First-principles data

Formula, Symmetry, Theory, Energy of formation [eV/atom]
Ca3SrNb2O9, "P-3m1, #164", DFT-PBEsol, -2.86